First-principles data

| compound | space group | system | method | remark | result |
|---|---|---|---|---|---|
| K2Pb(SO4)2 | R-3m | holes | r²SCAN + spin-orbit coupling | - | Seebeck coefficient at 600 K and a carrier concentration of 1e+18 cm⁻³ 776 μV K⁻¹; Seebeck coefficient at 600 K and a carrier concentration of 1e+19 cm⁻³ 578 μV K⁻¹; Seebeck coefficient at 600 K and a carrier concentration of 1e+20 cm⁻³ 380 μV K⁻¹; Seebeck coefficient at 600 K and a carrier concentration of 1e+21 cm⁻³ 178 μV K⁻¹ |
| Ga₂Si₂O₇ | P2₁/c | hole carriers | HSE06 + spin-orbit coupling | The holes are so heavy that they may hop rather than move in bands, which the calculation assumes | Seebeck coefficient at 600 K and a carrier concentration of 1e+18 cm⁻³ 849 μV K⁻¹; Seebeck coefficient at 600 K and a carrier concentration of 1e+19 cm⁻³ 650 μV K⁻¹; Seebeck coefficient at 600 K and a carrier concentration of 1e+20 cm⁻³ 452 μV K⁻¹; Seebeck coefficient at 600 K and a carrier concentration of 1e+21 cm⁻³ 252 μV K⁻¹ |
| Sr₂Zn₂Sb₂O | P6₃/mmc | conduction electrons | r²SCAN + spin-orbit coupling | The undoped crystal's own electrons and holes change the coefficient by 10 μV/K or more up to 10¹⁸ per cm³ at 900 K, and the second set's often at heavier doping and lower temperature too. Those values hang on the gap, and on giving electrons and holes the same relaxation time. r2SCAN usually makes a gap too narrow. HSE06 gives these bands a gap of 0.94 eV | Seebeck coefficient at 600 K and a carrier concentration of 1e+18 cm⁻³ -570 μV K⁻¹; Seebeck coefficient at 600 K and a carrier concentration of 1e+19 cm⁻³ -374 μV K⁻¹; Seebeck coefficient at 600 K and a carrier concentration of 1e+20 cm⁻³ -186 μV K⁻¹; Seebeck coefficient at 600 K and a carrier concentration of 1e+21 cm⁻³ -53 μV K⁻¹ |
| Rb₂Hg₂PdCl₈ | C2/m | hole carriers | HSE06 + spin-orbit coupling | - | Seebeck coefficient at 600 K and a carrier concentration of 1e+18 cm⁻³ 722 μV K⁻¹; Seebeck coefficient at 600 K and a carrier concentration of 1e+19 cm⁻³ 524 μV K⁻¹; Seebeck coefficient at 600 K and a carrier concentration of 1e+20 cm⁻³ 324 μV K⁻¹; Seebeck coefficient at 600 K and a carrier concentration of 1e+21 cm⁻³ 118 μV K⁻¹ |
| YMoN₃ | P2₁/m | conduction electrons | r²SCAN + spin-orbit coupling | - | Seebeck coefficient at 600 K and a carrier concentration of 1e+18 cm⁻³ -591 μV K⁻¹; Seebeck coefficient at 600 K and a carrier concentration of 1e+19 cm⁻³ -394 μV K⁻¹; Seebeck coefficient at 600 K and a carrier concentration of 1e+20 cm⁻³ -207 μV K⁻¹; Seebeck coefficient at 600 K and a carrier concentration of 1e+21 cm⁻³ -77 μV K⁻¹ |
| Sr₂BiInO₆ | P2₁/c | hole carriers | r²SCAN + spin-orbit coupling | - | Seebeck coefficient at 600 K and a carrier concentration of 1e+18 cm⁻³ 799 μV K⁻¹; Seebeck coefficient at 600 K and a carrier concentration of 1e+19 cm⁻³ 600 μV K⁻¹; Seebeck coefficient at 600 K and a carrier concentration of 1e+20 cm⁻³ 403 μV K⁻¹; Seebeck coefficient at 600 K and a carrier concentration of 1e+21 cm⁻³ 213 μV K⁻¹ |
| ErAgS₂ | I4₁md | hole carriers | r²SCAN + spin-orbit coupling | - | Seebeck coefficient at 600 K and a carrier concentration of 1e+18 cm⁻³ 658 μV K⁻¹; Seebeck coefficient at 600 K and a carrier concentration of 1e+19 cm⁻³ 459 μV K⁻¹; Seebeck coefficient at 600 K and a carrier concentration of 1e+20 cm⁻³ 263 μV K⁻¹; Seebeck coefficient at 600 K and a carrier concentration of 1e+21 cm⁻³ 82 μV K⁻¹ |
| sodalite-type Ca₄Al₆O₁₃ | - | conduction electrons | HSE06 + spin-orbit coupling | - | Seebeck coefficient at 600 K and a carrier concentration of 1e+18 cm⁻³ -488 μV K⁻¹; Seebeck coefficient at 600 K and a carrier concentration of 1e+19 cm⁻³ -292 μV K⁻¹; Seebeck coefficient at 600 K and a carrier concentration of 1e+20 cm⁻³ -120 μV K⁻¹ |
| ordered W₀.₅Mo₀.₅Se₁.₅S₀.₅ | P6̄m2 | conduction electrons | HSE06 + spin-orbit coupling | - | Seebeck coefficient at 600 K and a carrier concentration of 1e+18 cm⁻³ -489 μV K⁻¹; Seebeck coefficient at 600 K and a carrier concentration of 1e+19 cm⁻³ -292 μV K⁻¹; Seebeck coefficient at 600 K and a carrier concentration of 1e+20 cm⁻³ -105 μV K⁻¹ |
| C8H8CaO8 | P-1 | electrons | HSE06 + spin-orbit coupling | - | Seebeck coefficient at 600 K and a carrier concentration of 1e+18 cm⁻³ -667 μV K⁻¹; Seebeck coefficient at 600 K and a carrier concentration of 1e+19 cm⁻³ -469 μV K⁻¹; Seebeck coefficient at 600 K and a carrier concentration of 1e+20 cm⁻³ -275 μV K⁻¹; Seebeck coefficient at 600 K and a carrier concentration of 1e+21 cm⁻³ -108 μV K⁻¹ |
| fergusonite SmNbO₄ | - | hole carriers | HSE06 | - | Seebeck coefficient at 600 K and a carrier concentration of 1e+18 cm⁻³ 742 μV K⁻¹; Seebeck coefficient at 600 K and a carrier concentration of 1e+19 cm⁻³ 544 μV K⁻¹; Seebeck coefficient at 600 K and a carrier concentration of 1e+20 cm⁻³ 349 μV K⁻¹; Seebeck coefficient at 600 K and a carrier concentration of 1e+21 cm⁻³ 172 μV K⁻¹ |
| Ag2In2SiSe6 | Cc | electrons | r²SCAN + spin-orbit coupling | - | Seebeck coefficient at 600 K and a carrier concentration of 1e+18 cm⁻³ -357 μV K⁻¹; Seebeck coefficient at 600 K and a carrier concentration of 1e+19 cm⁻³ -175 μV K⁻¹; Seebeck coefficient at 600 K and a carrier concentration of 1e+20 cm⁻³ -57 μV K⁻¹ |
| BaBiO₂Cl | Cmcm | hole carriers | HSE06 + spin-orbit coupling | - | Seebeck coefficient at 600 K and a carrier concentration of 1e+18 cm⁻³ 730 μV K⁻¹; Seebeck coefficient at 600 K and a carrier concentration of 1e+19 cm⁻³ 531 μV K⁻¹; Seebeck coefficient at 600 K and a carrier concentration of 1e+20 cm⁻³ 333 μV K⁻¹; Seebeck coefficient at 600 K and a carrier concentration of 1e+21 cm⁻³ 135 μV K⁻¹ |
| BaSr₅O₆ | C2/m | conduction electrons | HSE06 + spin-orbit coupling | - | Seebeck coefficient at 600 K and a carrier concentration of 1e+18 cm⁻³ -606 μV K⁻¹; Seebeck coefficient at 600 K and a carrier concentration of 1e+19 cm⁻³ -408 μV K⁻¹; Seebeck coefficient at 600 K and a carrier concentration of 1e+20 cm⁻³ -217 μV K⁻¹; Seebeck coefficient at 600 K and a carrier concentration of 1e+21 cm⁻³ -67 μV K⁻¹ |
| BaLaCuSe₂S | Cmcm | hole carriers | r²SCAN + spin-orbit coupling | - | Seebeck coefficient at 600 K and a carrier concentration of 1e+18 cm⁻³ 677 μV K⁻¹; Seebeck coefficient at 600 K and a carrier concentration of 1e+19 cm⁻³ 480 μV K⁻¹; Seebeck coefficient at 600 K and a carrier concentration of 1e+20 cm⁻³ 290 μV K⁻¹; Seebeck coefficient at 600 K and a carrier concentration of 1e+21 cm⁻³ 136 μV K⁻¹ |
| SrNb₂O₃(PO₄)₂ | R3̄m | conduction electrons | HSE06 + spin-orbit coupling | - | Seebeck coefficient at 600 K and a carrier concentration of 1e+18 cm⁻³ -673 μV K⁻¹; Seebeck coefficient at 600 K and a carrier concentration of 1e+19 cm⁻³ -476 μV K⁻¹; Seebeck coefficient at 600 K and a carrier concentration of 1e+20 cm⁻³ -295 μV K⁻¹; Seebeck coefficient at 600 K and a carrier concentration of 1e+21 cm⁻³ -179 μV K⁻¹ |